| Compound | Space group | System | Functional | Remark | Result |
|---|---|---|---|---|---|
| monoclinic ZrTiGeSi3(100) surface | C2 | t_film = 6.6 Å | DFT-PBE | - | density of electronic states g(E) within roughly 0.2 eV on either side of the Fermi level 0.593 states/eV per atom |
| fluorite-type CoSi2(111) surface | Fm-3m | t_film = 9.2 Å | DFT-PBE | - | density of electronic states g(E) within roughly 0.2 eV on either side of the Fermi level 0.695 states/eV per atom |
| CuAu-type NiPt(110) surface | - | t_film = 17.1 Å | vdW-DF-cx | - | density of electronic states g(E) within roughly 0.2 eV on either side of the Fermi level 1.627 states/eV per atom; spin polarisation near the Fermi level -45.79 %; largest single-site spin moment (m_max) 0.769 μ_B |
| hexagonal SrCaMg4(10-10) surface | P63mc | t_film = 11.0 Å | DFT-PBEsol | - | density of electronic states g(E) within roughly 0.2 eV on either side of the Fermi level 0.868 states/eV per atom |
| Ir | - | slab model of the (111) surface, ~11 Å thick, outermost Ir replaced by Rh | RPBE | - | density of electronic states g(E) within roughly 0.2 eV on either side of the Fermi level 1.358 states/eV per atom |
| HfNi2Si2 | I4/mmm | (100) surface, 3.8 Å film | DFT-PBE | - | density of electronic states g(E) within roughly 0.2 eV on either side of the Fermi level 0.564 states/eV per atom |
| ZrNi | - | slab model of the (001) surface, thickness: approx. 8 Å | revPBE | - | density of electronic states g(E) within roughly 0.2 eV on either side of the Fermi level 0.950 states/eV per atom |
| ZrTiC2 | R-3m | (11-20) surface, 8.0 Å film | DFT-PBE | - | density of electronic states g(E) within roughly 0.2 eV on either side of the Fermi level 0.397 states/eV per atom |
| Mn3Sn | P63/mmc | - | DFT (LDA) | doubtful | density of electronic states g(E) within roughly 0.2 eV on either side of the Fermi level 0.992 states/eV per atom; spin polarisation near the Fermi level 3.05 % |
| orthorhombic TaTiO4 | Cmmm | - | vdW-DF-C09 | - | density of electronic states g(E) within roughly 0.2 eV on either side of the Fermi level 0.541 states/eV per atom; spin polarisation near the Fermi level 47.63 %; largest single-site spin moment (m_max) 0.465 μ_B |
| tetragonal TiVN2(110) surface | P4/mmm | t_film = 8.3 Å | DFT (LDA) | - | density of electronic states g(E) within roughly 0.2 eV on either side of the Fermi level 0.672 states/eV per atom |
| TiTaCoAl3 | Amm2 | - | DFT-PBEsol | - | density of electronic states g(E) within roughly 0.2 eV on either side of the Fermi level 0.738 states/eV per atom; spin polarisation near the Fermi level -16.84 %; largest single-site spin moment (m_max) 0.606 μ_B |
| orthorhombic IrCuGe2 | Pnnm | - | rSCAN | - | density of electronic states g(E) within roughly 0.2 eV on either side of the Fermi level 0.333 states/eV per atom |
| cubic K | Im-3m | - | WC | - | density of electronic states g(E) within roughly 0.2 eV on either side of the Fermi level 0.731 states/eV per atom; mean carrier speed at the Fermi energy 8.452 10⁵ m/s |
| tetragonal CuO(101) surface | P42/mmc | t_film = 5.0 Å | LDA+U | - | density of electronic states g(E) within roughly 0.2 eV on either side of the Fermi level 0.547 states/eV per atom |
| trigonal FeGa2S4 | - | - | LDA (VWN) | - | density of electronic states g(E) within roughly 0.2 eV on either side of the Fermi level 0.659 states/eV per atom; spin polarisation near the Fermi level -43.88 %; largest single-site spin moment (m_max) 3.184 μ_B |
| trigonal Hf2NbN3(10-10) surface | P-3m1 | t_film = 5.5 Å | DFT-PBE | - | density of electronic states g(E) within roughly 0.2 eV on either side of the Fermi level 0.676 states/eV per atom |
| tetragonal Ti2CTe2 | I4/mmm | atomically thin sheet, 3L | r2SCAN+rVV10 | - | density of electronic states g(E) within roughly 0.2 eV on either side of the Fermi level 0.760 states/eV per atom |
| tetragonal HfZrCN(110) surface | P4/mmm | t_film = 9.2 Å | DFT-PBEsol | - | density of electronic states g(E) within roughly 0.2 eV on either side of the Fermi level 0.187 states/eV per atom |
| tetragonal CuSnO2 | P4mm | atomically thin sheet, 1L nanosheet | DFT (LDA) | - | density of electronic states g(E) within roughly 0.2 eV on either side of the Fermi level 0.224 states/eV per atom |
| ThTl3 | - | (111) film, about 11 Å thick, with Lu for the outermost Th | DFT (LDA) | doubtful | density of electronic states g(E) within roughly 0.2 eV on either side of the Fermi level 0.715 states/eV per atom |
| RhRu2 | P-3m1 | (0001) surface, 13.2 Å film | DFT-PBE | - | density of electronic states g(E) within roughly 0.2 eV on either side of the Fermi level 1.400 states/eV per atom |
| Ti3CN2 | P-3m1 | (10-10) surface, 5.2 Å film | DFT (LDA) | - | density of electronic states g(E) within roughly 0.2 eV on either side of the Fermi level 0.497 states/eV per atom |
| Ru2P | Fm-3m | (111) surface, 6.3 Å film | DFT (LDA) | - | density of electronic states g(E) within roughly 0.2 eV on either side of the Fermi level 1.463 states/eV per atom |
| 3R-NbSe2 | R3m | atomically thin sheet, 4L | DFT (LDA) | - | density of electronic states g(E) within roughly 0.2 eV on either side of the Fermi level 0.901 states/eV per atom |
| cubic AuLiGa(110) surface | F-43m | t_film = 19.1 Å | DFT-PBEsol | - | density of electronic states g(E) within roughly 0.2 eV on either side of the Fermi level 0.388 states/eV per atom |
| 2H-Ag(0001) surface | - | t_film = 4.7 Å | RPBE | doubtful | density of electronic states g(E) within roughly 0.2 eV on either side of the Fermi level 0.287 states/eV per atom |
| WC-type MoN | P-6m2 | - | DFT-PBE | - | density of electronic states g(E) within roughly 0.2 eV on either side of the Fermi level 0.559 states/eV per atom; mean carrier speed at the Fermi energy 6.159 10⁵ m/s |
| In2GaTe3 | Immm | (100) surface, 4.3 Å film | DFT (LDA) | - | density of electronic states g(E) within roughly 0.2 eV on either side of the Fermi level 0.506 states/eV per atom |
| trigonal Hf2TiC3(10-10) surface | P-3m1 | t_film = 11.1 Å | DFT (LDA) | - | density of electronic states g(E) within roughly 0.2 eV on either side of the Fermi level 0.446 states/eV per atom |
| NbWSi4 | - | slab model of the (100) surface, film thickness ca. 8 Å, Miller indices {001} in the underlying tetragonal lattice, Al substitution at the outermost Si positions | DFT-PBEsol | - | density of electronic states g(E) within roughly 0.2 eV on either side of the Fermi level 0.495 states/eV per atom |
| hexagonal TiCrP(10-10) surface | P-62m | t_film = 5.5 Å | DFT-PBEsol | doubtful | density of electronic states g(E) within roughly 0.2 eV on either side of the Fermi level 0.906 states/eV per atom |